Calculations on Al16GeAs15 (I-43m) with r²SCAN yield a density of 3.68 g/cm³, an energy above competing phases of 32 meV/atom, a cohesive energy of 3.82 eV/atom and a states at Fermi level of 0.21 per eV per atom.